DFT results

According to r2SCAN+D4, Te substituting for S (next to 3 Ga) in Ga7AlSe6S2 (P3m1) (1 in 6) has a substitution energy of 0.80 eV.
According to PBEsol, zirconium replacing tantalum in AgHfTa (#129) (on 1 of 8 sublattice sites) has a substitution energy of 0.22 eV.